Computed values

Ca4GeTe4Se [I4, no. 79]; GGA-PBEsol; V/N: 29.5 Å³ per atom
Rh5NiIn6 [P2/m], (001) surface, 20.5 Å film; HSE; mean density of states in a window of roughly ±0.2 eV centred on EF: 0.318 states/eV per atom
(100) Rb3NiO2 surface [P42/mnm, no. 136], 9.3 Å thick; r²SCAN; γ_surf: 0.47 J m⁻²
β-magnesium silicide, substitutional sulfur impurity at the silicon site (S_{Si}), 1-in-16 replacement; MS-PBEl (remark: doubtful: the moment doesn't fit the electron count, so bands are partly filled on this k-mesh); net magnetic moment of the simulation cell (spin only): 1 μB; largest on-site spin moment: 0.010 μB
Pt2Ni3Al5 [P4/mmm], (110) surface, 8.3 Å film; r²SCAN; γ_surf: 1.45 J m⁻²
K2ScTlCl6 [R3], Rb substituting for K (site 1 of 2), 1 in 8; r2SCAN+rVV10; energy of substitution: -0.14 eV
Cd3Hg3SeTe5 [P3m1, no. 156]; GGA-PBEsol; compression modulus: 42 GPa
TlNbOF4 [C2, no. 5]; HSE; computed largest energy gap near the Fermi level: 4.944 eV; computed electronic gap between occupied and empty levels: 4.944 eV
Mn4AuC2As [P-6m2, no. 187], neutral manganese vacancy (V_{Mn}) (site 2 of 2), 32-atom supercell, elemental reference states; GGA-PBEsol; defect formation enthalpy ΔHf: 2.24 eV
(010) dinickel silicide surface [Pmmn, no. 59], 3.8 Å thick; rev-vdW-DF2 (remark: doubtful: it includes the strain energy of another functional's geometry); γ_surf: 2.20 J m⁻²
ScGaAlN3 [Cmc21, no. 36], neutral gallium-on-scandium antisite (Ga_{Sc}), supercell size: 24 atoms; r²SCAN; average outward displacement of the defect's nearest neighbors: -0.084 Å; maximum atomic displacement in the host lattice: 0.174 Å
(100) ZnSb2 surface [P43212, no. 96], 8.9 Å thick; EV93; computed electronic band gap: 1.03 eV
Fe6Pt3PdNi2 [P4/mmm], Cr substituting for Fe (site 1 of 3), 16.7% Cr; HISS; mean density of states in a window of roughly ±0.4 eV centred on EF: 0.369 states/eV per atom; spin polarisation in the vicinity of the Fermi level: -29.89 %; net magnetic moment of the simulation cell (spin only): 21.9 μB; largest on-site spin moment: 3.446 μB
TiMo2Si2C5 [R3m, no. 160], neutral molybdenum vacancy (V_{Mo}) (site 2 of 2), supercell size: 40 atoms; GGA-PBEsol; mean density of states in a window of roughly ±0.4 eV centred on EF: 0.334 states/eV per atom
Sr4Zn3Ga [Pmm2, no. 25], neutral gallium self-interstitial (Ga_{i}), 32-atom supercell, elemental reference states; MACE-MPA-0 (machine-learned potential) (remark: doubtful: it relaxed to a cell whose proportions differ from the given one's by over 8%); defect formation enthalpy ΔHf: 0.32 eV
(100) Ag2Zn8Ga surface [C2/m, no. 12], 6.7 Å thick; HSE; vacuum work function: 4.34 eV
(10-10) Mg3RuRh2Sn3 surface [P-62m, no. 189], 6.5 Å thick; rMS-RPBEl (remark: doubtful: it includes the strain energy of another functional's geometry); γ_surf: 1.27 J m⁻²
RbCuMnTe2 [Imm2, no. 44], neutral tellurium-on-manganese antisite (Te_{Mn}), 30-atom supercell, elemental reference states; GGA-PBEsol (remark: doubtful: it relaxed to a cell whose proportions differ from the given one's by over 8%); defect formation enthalpy ΔHf: 2.17 eV
BaOs4Sb12 [Im-3], neutral Os vacancy, 34-atom cell; DFT-LDA; mean density of states in a window of roughly ±0.4 eV centred on EF: 0.477 states/eV per atom
(11-20) InGaF6 surface [R-3, no. 148], 5.2 Å thick; r2SCAN+D3(BJ)-ATM; E_vac − E_VBM: 10.21 eV
(11-20) NbPtCu surface [P-6m2, no. 187], 8.6 Å thick; DFT-LDA (remark: doubtful: it includes the strain energy of another functional's geometry); γ_surf: 2.90 J m⁻²
MgAlFe2Ni4C2 [I4/mmm]; PBEsol+DMFT; largest paramagnetic-state d-shell local moment at long times: 0.593 μB; maximum short-time (τ = 0) d-shell moment: 1.794 μB; quasiparticle mass enhancement: 1.812
Zr2Te3Se [Cm, no. 8]; GGA-PBEsol; D_calc: 7.305 g/cm³; average nearest-neighbor distance ⟨dNN⟩: 2.841 Å; cell length a: 10.92 Å; lattice parameter b: 3.814 Å; length of lattice vector c: 8.204 Å; angle between the a and c axes of the conventional cell: 121.0 °
Cu4In3AlSe8 [P1, no. 1], substitutional tin impurity at the indium site (Sn_{In}) (site 3 of 3), 1-in-6 replacement; MACE-MPA-0 (machine-learned potential); energy of substitution: 0.82 eV